Calculated properties

compound; symmetry; method; remark; formation energy referenced to the P4/mmm phases of Sc2RuPd and Sc2FePd [meV per atom]
Sc-Fe-Ru-Pd compound Sc4FeRuPd2; P4/mmm; SCAN; doubtful: it includes the strain energy of another functional's geometry; 4.513
Sc-Fe-Ru-Pd compound Sc8FeRu3Pd4; I4/mmm; GGA-PBEsol; -; 2.224